DFT results

We ran PBE+D3(BJ) on monoclinic Hf$_2$TiSnS$_8$ in Cm, monoclinic (ε$_{biax}$ = +1.5% in the (100) plane) and found that its lattice constant a is 13.06 Å, its lattice constant b is 3.615 Å, its lattice constant c is 12.61 Å, its density is 5.005 g/cm³, its mean distance to the nearest neighbour is 2.500 Å and its shortest distance from Ti to its first shell of neighbours is 2.389 Å.
When tetragonal BaPbHf$_2$S$_6$ in P4/mmm, tetragonal is calculated with MACE-MPA-0 (machine-learned potential), the volume is 24.5 Å³ per atom.
We ran DFT (LDA) on hexagonal MoSSe in P-6m2, hexagonal (shear strain of +6.75% between the [11-20] and [1-100] directions) (remark: doubtful) and found that its mean electron mass is 0.64 electron masses.
We ran DFT-PBE on a 2D form of VSn$_3$S$_8$ (remark: doubtful: it includes the strain energy of another functional's geometry) and found that its energy of formation is -0.42 eV per atom.